Computed values

amorphous InGaZnO4 of low density (5.24 g/cm³), Ga atom (neighbours O at 1.80, 1.81, 1.87 and 1.91 Å; nearest metal Zn at 2.81 Å; 4.84 Å from the defect) at an O vacancy holding one H (charge 0; as H on metal; the missing O was bonded to 1 In, 1 Ga and 1 Zn; nearest metals Zn at 2.1 Å, Ga at 2.2 Å, In at 2.3 Å, Zn at 2.8 Å and In at 3.0 Å)
functional: r²SCAN
remark: not checked against measurements; a learned potential made the glass; this method's Ga and In couplings were 30 to 70% too small in two measured radicals; the isotropic part lacks core polarization; this form is never the stable one in HSE06
Ga-69 isotropic HFCC: 60.7 MHz
gallium-69 principal hyperfine value of least magnitude: 57.4 MHz
⁶⁹Ga hyperfine coupling Ayy (intermediate-magnitude principal value): 57.8 MHz
gallium-69 principal hyperfine parameter A of largest magnitude: 67.0 MHz

Ga2O3 with an amorphous structure, Ga atom (neighbours O at 1.83, 1.86, 1.86 and 1.87 Å; nearest metal Ga at 3.05 Å; 4.07 Å from the defect) at an O vacancy (charge +1; the missing O was bonded to 3 Ga; nearest metals Ga at 1.7 Å, Ga at 1.9 Å, Ga at 2.4 Å, Ga at 3.3 Å and Ga at 3.6 Å)
functional: r²SCAN
remark: not checked against measurements; a learned potential made the glass; this method's Ga and In couplings were 30 to 70% too small in two measured radicals; the isotropic part lacks core polarization; this form is never the stable one in HSE06
Ga-69 isotropic HFCC: 93.3 MHz
gallium-69 principal hyperfine value of least magnitude: 90.5 MHz
⁶⁹Ga hyperfine coupling Ayy (intermediate-magnitude principal value): 90.7 MHz
gallium-69 principal hyperfine parameter A of largest magnitude: 98.8 MHz

amorphous Ga-Zn oxide (Ga:Zn = 5:1), Ga atom (neighbours O at 1.78, 1.84, 1.90 and 1.91 Å; nearest metal Ga at 2.92 Å; 4.43 Å from the defect) at an O vacancy (charge +1; the missing O was bonded to 3 Ga; nearest metals Ga at 1.5 Å, Ga at 1.9 Å, Ga at 2.2 Å, Ga at 3.2 Å and Ga at 3.6 Å)
functional: r²SCAN
remark: not checked against measurements; a learned potential made the glass; this method's Ga and In couplings were 30 to 70% too small in two measured radicals; the isotropic part lacks core polarization; this form is never the stable one in HSE06
Ga-69 isotropic HFCC: 22.1 MHz
gallium-69 principal hyperfine value of least magnitude: 20.0 MHz
⁶⁹Ga hyperfine coupling Ayy (intermediate-magnitude principal value): 20.7 MHz
gallium-69 principal hyperfine parameter A of largest magnitude: 25.6 MHz

non-crystalline Ga-Zn oxide of metal composition Ga:Zn = 1:1, Ga atom (neighbours O at 1.83, 1.85, 1.86 and 1.92 Å; nearest metal Zn at 2.93 Å; 6.03 Å from the defect) at an O vacancy holding one H (charge 0; as H on metal; the missing O was bonded to 3 Ga; nearest metals Ga at 1.8 Å, Ga at 1.9 Å, Ga at 2.3 Å, Zn at 3.1 Å and Zn at 3.2 Å)
functional: r²SCAN
remark: not checked against measurements; a learned potential made the glass; this method's Ga and In couplings were 30 to 70% too small in two measured radicals; the isotropic part lacks core polarization; this form is never the stable one in HSE06
Ga-69 isotropic HFCC: -17.5 MHz
gallium-69 principal hyperfine value of least magnitude: -16.9 MHz
⁶⁹Ga hyperfine coupling Ayy (intermediate-magnitude principal value): -17.5 MHz
gallium-69 principal hyperfine parameter A of largest magnitude: -18.1 MHz